First-principles data

The (011) face of α-TiPt was studied in r2SCAN+rVV10, where its specific surface energy equals 2.46 J m-2.